{"formula": "(101)-oriented alpha-cristobalite SiO2 with a silanol number of 4.9 OH/nm2 (all single silanols)", "case": "reaction O-SiH2(NHtBu)* + N2O → O-SiH(NHtBu)(OH)* + N2 (oxidant's insertion; following O-H* + SiH2(NHtBu)2 → O-SiH2(NHtBu)* + tBuNH2; the grafted Si is bonded to one O of the surface), 1.63 nm² supercell", "xc": "transition-state theory on r²SCAN+rVV10", "remark": "not checked against measurements; a lower path may exist", "base-10 logarithm of the forward reaction rate constant (s⁻¹) from the adsorbed complex at 300 °C": -4.4, "base-10 logarithm of the forward reaction rate constant (s⁻¹) from the adsorbed complex at 400 °C": -1.8}
{"formula": "β-Si3N4(0001) (NH2: 6.0 nm⁻², NH: 6.0 nm⁻²)", "case": "etch step (*N)ZrF3 + HF(g) + H2O(g) → *NH + H2O(g) + ZrF4(g) (HF breaking the last Zr-N back bond, with H2O as the proton's relay; once the site has reacted with 2 HF; Zr in place of the reacting Si atom; the site also has a dative bond to *NH2), 1.50 nm² surface cell", "xc": "transition-state theory on HSE06-D3(BJ)//r²SCAN+rVV10", "remark": "r2SCAN+rVV10 missed its lab check on barriers; a higher saddle may lie on the way; the products lie above the transition state", "log10 k (k in s⁻¹, reaction from the adsorbed state, 25 °C)": -6.3, "log10 k (k in s⁻¹, reaction from the adsorbed state, 250 °C)": 1.7, "log10 k (k in s⁻¹, reaction from the adsorbed state, 600 °C)": 5.9}